| Crystal | Symmetry | Theory | Result |
|---|---|---|---|
| Pt8CaBaB2 | P6/mmm | r²SCAN | number of electrons in occupied 5p states per Ba atom 6.0; Ba 5p-band center vs. E_F (occupied states) -12.53 eV; number of electrons in occupied 5d states per Pt atom 9.0; Pt 5d-band center vs. E_F (occupied states) -3.23 eV; number of electrons in occupied 2p states per B atom 2.6; B 2p-band center vs. E_F (occupied states) -5.31 eV |
| NaGeNbO5 | P21/c | r²SCAN | number of electrons in occupied 4s states per Ge atom 0.5; occupied Ge 4s band centre relative to the VBM -6.80 eV; number of electrons in occupied 4p states per Ge atom 0.9; occupied Ge 4p band centre relative to the VBM -3.79 eV; number of electrons in occupied 4d states per Nb atom 2.5; occupied Nb 4d band centre relative to the VBM -3.33 eV |
| Ga3ZnSr4 | Pmm2 | r²SCAN | number of electrons in occupied 3d states per Zn atom 10; Zn 3d-band center vs. E_F (occupied states) -7.27 eV; number of electrons in occupied 4s states per Ga atom 1.5; Ga 4s-band center vs. E_F (occupied states) -5.90 eV; number of electrons in occupied 4p states per Ga atom 3.1; Ga 4p-band center vs. E_F (occupied states) -1.43 eV |
| GaIn5Ag4 | C2/m | r²SCAN | number of electrons in occupied 4s states per Ga atom 1.4; Ga 4s-band center vs. E_F (occupied states) -5.83 eV; number of electrons in occupied 4p states per Ga atom 2.2; Ga 4p-band center vs. E_F (occupied states) -3.61 eV |
| LaNa2RbCl6 | R3 | r²SCAN+rVV10 | number of electrons in occupied 4p states per Rb atom 6.0; occupied Rb 4p band centre relative to the VBM -8.12 eV; number of electrons in occupied 5d states per La atom 1.5; number of electrons in occupied 4f states per La atom 0.2; occupied La 4f band centre relative to the VBM -0.59 eV; number of electrons in occupied 3p states per Cl atom 5.6 |
| MoRbO2F3 | Imma | r²SCAN | number of electrons in occupied 2p states per F atom 5.6; occupied F 2p band centre relative to the VBM -2.96 eV |
| CuAgGeSe3 | Cc | r²SCAN | number of electrons in occupied 4p states per Ge atom 2.2; number of electrons in occupied 4p states per Se atom 4.6; occupied Se 4p band centre relative to the VBM -3.64 eV |
| Mg6CuAg5 | Cmmm | r²SCAN | number of electrons in occupied 3d states per Cu atom 9.9; Cu 3d-band center vs. E_F (occupied states) -3.01 eV; number of electrons in occupied 4d states per Ag atom 9.9; Ag 4d-band center vs. E_F (occupied states) -5.41 eV |
| WBaO4 | Cmcm | r²SCAN | number of electrons in occupied 5p states per Ba atom 5.9; occupied Ba 5p band centre relative to the VBM -10.26 eV; number of electrons in occupied 5d states per W atom 3.1; occupied W 5d band centre relative to the VBM -4.14 eV; number of electrons in occupied 2p states per O atom 5.0; occupied O 2p band centre relative to the VBM -2.28 eV |
| GaAuCuPd | Pmmm | r²SCAN | number of electrons in occupied 4s states per Ga atom 1.3; Ga 4s-band center vs. E_F (occupied states) -7.16 eV; number of electrons in occupied 4p states per Ga atom 2.3; Ga 4p-band center vs. E_F (occupied states) -4.50 eV |
| Ir7Sc4Si6 | Im-3m | r²SCAN | number of electrons in occupied 3d states per Sc atom 1.8; Sc 3d-band center vs. E_F (occupied states) -2.92 eV; number of electrons in occupied 5d states per Ir atom 8.1; Ir 5d-band center vs. E_F (occupied states) -3.24 eV; number of electrons in occupied 3p states per Si atom 2.9; Si 3p-band center vs. E_F (occupied states) -3.92 eV |
| CuBiLaBaO5 | P4mm | r²SCAN+U | number of electrons in occupied 2p states per O atom 5.0; occupied O 2p band centre relative to the VBM -2.73 eV |
| InIrRhHf | F-43m | r²SCAN | number of electrons in occupied 5d states per Hf atom 2.9; Hf 5d-band center vs. E_F (occupied states) -3.55 eV; number of electrons in occupied 4d states per Rh atom 8.4; Rh 4d-band center vs. E_F (occupied states) -3.00 eV; number of electrons in occupied 5d states per Ir atom 8.0; Ir 5d-band center vs. E_F (occupied states) -3.29 eV |
| Cu5Pd7La | Imm2 | r²SCAN | number of electrons in occupied 5d states per La atom 2.1; La 5d-band center vs. E_F (occupied states) -3.06 eV; number of electrons in occupied 4f states per La atom 0.2; La 4f-band center vs. E_F (occupied states) -2.24 eV; number of electrons in occupied 4d states per Pd atom 9.4; Pd 4d-band center vs. E_F (occupied states) -2.59 eV |
| Al2GaSc3 | P4/mmm | r²SCAN | number of electrons in occupied 3d states per Sc atom 2.0; Sc 3d-band center vs. E_F (occupied states) -1.95 eV; number of electrons in occupied 4s states per Ga atom 1.2; Ga 4s-band center vs. E_F (occupied states) -6.87 eV; number of electrons in occupied 4p states per Ga atom 2.4; Ga 4p-band center vs. E_F (occupied states) -2.77 eV |
| ScNi2Al3 | P6/mmm | r²SCAN | number of electrons in occupied 3d states per Sc atom 1.8; Sc 3d-band center vs. E_F (occupied states) -2.03 eV; number of electrons in occupied 3d states per Ni atom 8.9; Ni 3d-band center vs. E_F (occupied states) -2.34 eV; number of electrons in occupied 3p states per Al atom 2.5; Al 3p-band center vs. E_F (occupied states) -3.66 eV |
| Sn4ZnPd3La2 | P-4m2 | r²SCAN | number of electrons in occupied 5d states per La atom 2.1; La 5d-band center vs. E_F (occupied states) -2.21 eV; number of electrons in occupied 4f states per La atom 0.2; La 4f-band center vs. E_F (occupied states) -1.56 eV; number of electrons in occupied 4d states per Pd atom 9.3; Pd 4d-band center vs. E_F (occupied states) -3.41 eV |
| TlMgGd2 | Fm-3m | r²SCAN | number of electrons in occupied 6p states per Tl atom 2.6; Tl 6p-band center vs. E_F (occupied states) -1.75 eV |
| Mo2NiBaO8 | R-3 | r²SCAN+U | number of electrons in occupied 2p states per O atom 4.8; occupied O 2p band centre relative to the VBM -2.36 eV |
| NpBaCsO4 | I4mm | r²SCAN+U | number of electrons in occupied 5p states per Cs atom 5.9; occupied Cs 5p band centre relative to the VBM -8.51 eV; number of electrons in occupied 5p states per Ba atom 5.9; occupied Ba 5p band centre relative to the VBM -13.00 eV; number of electrons in occupied 6d states per Np atom 1.6; occupied Np 6d band centre relative to the VBM -4.12 eV |
| In2AgMg | R-3m | r²SCAN | number of electrons in occupied 4d states per Ag atom 9.8; Ag 4d-band center vs. E_F (occupied states) -5.15 eV; number of electrons in occupied 5s states per In atom 1.4; In 5s-band center vs. E_F (occupied states) -5.29 eV; number of electrons in occupied 5p states per In atom 2.4; In 5p-band center vs. E_F (occupied states) -3.16 eV |
| La6Sb3As2Te | C2/m | r²SCAN+rVV10 | number of electrons in occupied 5d states per La atom 2.0; number of electrons in occupied 4f states per La atom 0.2; La 4f-band center vs. E_F (occupied states) -1.84 eV; number of electrons in occupied 5s states per Sb atom 1.5; Sb 5s-band center vs. E_F (occupied states) -8.90 eV; number of electrons in occupied 5p states per Sb atom 3.7 |
| LiSi2BO6 | P21 | r²SCAN | number of electrons in occupied 3p states per Si atom 0.9; occupied Si 3p band centre relative to the VBM -4.81 eV; number of electrons in occupied 2p states per B atom 1.0; occupied B 2p band centre relative to the VBM -5.45 eV; number of electrons in occupied 2p states per O atom 5.1; occupied O 2p band centre relative to the VBM -2.90 eV |
| V2PuPaO8 | P1 | r²SCAN+U | number of electrons in occupied 5f states per Pu atom 4.7; occupied Pu 5f band centre relative to the VBM -2.63 eV; number of electrons in occupied 3d states per V atom 3.0; occupied V 3d band centre relative to the VBM -3.34 eV; number of electrons in occupied 2p states per O atom 4.8; occupied O 2p band centre relative to the VBM -4.22 eV |
| Rb2Ni2PdS4 | Fmmm | r²SCAN | number of electrons in occupied 4p states per Rb atom 6.0; occupied Rb 4p band centre relative to the VBM -11.50 eV; number of electrons in occupied 3d states per Ni atom 8.7; occupied Ni 3d band centre relative to the VBM -1.40 eV; number of electrons in occupied 4d states per Pd atom 8.9; occupied Pd 4d band centre relative to the VBM -2.86 eV |
| Pd8Mn2Te | Immm | r²SCAN | number of electrons in occupied 3d states per Mn atom 5.4; Mn 3d-band center vs. E_F (occupied states) -3.10 eV; number of electrons in occupied 4d states per Pd atom 9.4; Pd 4d-band center vs. E_F (occupied states) -2.80 eV; number of electrons in occupied 5s states per Te atom 1.6; Te 5s-band center vs. E_F (occupied states) -13.06 eV |
| Cd2SrBaF8 | I-4 | r²SCAN | number of electrons in occupied 5p states per Ba atom 5.9; occupied Ba 5p band centre relative to the VBM -8.04 eV; number of electrons in occupied 4d states per Cd atom 10; occupied Cd 4d band centre relative to the VBM -4.54 eV; number of electrons in occupied 2p states per F atom 5.8; occupied F 2p band centre relative to the VBM -1.01 eV |
| AlInBa2O5 | P63/mmc | r²SCAN | number of electrons in occupied 5p states per Ba atom 5.9; occupied Ba 5p band centre relative to the VBM -11.21 eV; number of electrons in occupied 5s states per In atom 0.5; occupied In 5s band centre relative to the VBM -5.31 eV; number of electrons in occupied 5p states per In atom 0.8; occupied In 5p band centre relative to the VBM -3.27 eV |
| Pu2Cl8F | P-1 | r²SCAN+rVV10 | number of electrons in occupied 2p states per F atom 5.5; occupied F 2p band centre relative to the VBM -4.14 eV |
| GaCu5La12 | Immm | r²SCAN | number of electrons in occupied 4s states per Ga atom 1.2; Ga 4s-band center vs. E_F (occupied states) -5.90 eV; number of electrons in occupied 4p states per Ga atom 2.1; Ga 4p-band center vs. E_F (occupied states) -1.35 eV |
| W2MoTe2Se2S2 | P3m1 | r²SCAN+rVV10 | number of electrons in occupied 5p states per Te atom 4.1; occupied Te 5p band centre relative to the VBM -3.44 eV; number of electrons in occupied 4p states per Se atom 4.2; occupied Se 4p band centre relative to the VBM -3.88 eV; number of electrons in occupied 3p states per S atom 4.3; occupied S 3p band centre relative to the VBM -4.73 eV |
| Zn2MnAs2O8 | P-1 | r²SCAN+U | number of electrons in occupied 4p states per As atom 1.2; occupied As 4p band centre relative to the VBM -6.03 eV; number of electrons in occupied 2p states per O atom 5.1; occupied O 2p band centre relative to the VBM -3.83 eV |